compound	space group	method	remark	result
FeBaON	P3_1, trigonal	r²SCAN+rVV10	-	heat of formation -1.47 eV/atom
MnMoB2	I4_1md, tetragonal	r²SCAN	-	G-modulus 181 GPa; tensile modulus 437 GPa
ZnEuPF	P4/nmm, tetragonal	r²SCAN	-	incompressibility 67 GPa
Al4CaBaO8	Imm2, orthorhombic	HSE06	-	computed VBM–CBM gap 6.34 eV
Hg2MoP2S2	P3m1, trigonal	r²SCAN+rVV10	-	G-modulus 19 GPa; tensile modulus 50 GPa
LuNaO2	I4_1/amd, tetragonal	HSE06 with spin-orbit coupling	-	direct–fundamental bandgap difference ΔEg in HSE06 with SOC 0.00 eV
RbSnF3	R3m	HSE06	-	computed smallest direct band-gap energy Eg,dir 4.65 eV
GeTe2O6	P-3, trigonal	PBE	-	heat of formation -1.05 eV/atom
TaPaO5	Pmma, orthorhombic	r²SCAN	the crystal is unstable	−ΔE_rxn with Si(s) 0.96 eV per Si atom
ZnNi2B2O6	Pnnm, orthorhombic	r²SCAN+U	-	ρ_calc 4.91 g/cm3; decomposition energy ΔEd (compound minus competing phases) 40 meV atom⁻¹
Cu2CdO4	C2/m	r²SCAN+rVV10	-	ρ_calc 6.37 g/cm3; decomposition energy ΔEd (compound minus competing phases) 137 meV atom⁻¹; E_coh per atom 3.78 eV/atom
Sn2Pd2Ba	P4/nmm, tetragonal	r²SCAN	-	cell volume per atom 24.5 Å³ per atom
WRh3	P63/mmc	PBE	-	incompressibility 287 GPa
Hf4BeN5	R3m, rhombohedral	r²SCAN	-	cell volume per atom 11.2 Å³ per atom
Ir2RhCo	P4/mmm, tetragonal	r²SCAN	-	ρ_calc 17.08 g/cm3; E_coh per atom 6.08 eV/atom; electronic DOS g(EF) 0.906 per eV per atom
AcAsTe	Pnma, orthorhombic	r²SCAN+rVV10	-	cell volume per atom 31.1 Å³ per atom